Simulation summary

At the B3LYP-D4/C-PCM level, INT2 of the aqueous Br₂ oxidation of the Cd-S bond in the Cd(OH)(H₂O)₂-SH cluster model of CdS (3 further explicit waters, etchant at 1 mol/L, multistep oxidation; at this point: with the bond whole and no new group other than water on the metal after the oxidant has split) shows a length of the Cd–S bond to the leaving group of 2.559 Å.